When tetragonal CuAlSe₂(110)/cubic SrN₂O₆(110) is calculated with r2SCAN+rVV10, the work of separation per unit area is 0.427 J/m^2, the minimum distance across the interface d_min is 1.88 angstrom and the interface dipole potential is 1.25 eV.

We ran r2SCAN+rVV10 on monoclinic La₂SiO₅(010)/tetragonal SnO₂(100) and found that its work of separation per unit area is 0.752 J/m^2, its minimum distance across the interface d_min is 2.06 angstrom and its interface dipole potential is -1.02 eV.

We ran r2SCAN+rVV10 on triclinic In₄Sn₃O₁₂(011̄)/post-perovskite CaPtO₃(011) and found that its work of separation per unit area is 2.11 J/m^2, its minimum distance across the interface d_min is 1.96 angstrom and its interface dipole potential is -0.557 eV.

When Fm-3m Yb(111) on Fm-3m Au(111) is calculated with r2SCAN+rVV10, the work of separation per unit area is 3.00 J/m^2, the minimum distance across the interface d_min is 2.74 angstrom and the contact potential is -2.48 eV.